Ta2SiSeTe [P3m1]
functional: HSE06+D3(BJ)
remark: doubtful: it includes the strain energy of another functional's geometry
formation energy from the elements: -0.48 eV atom⁻¹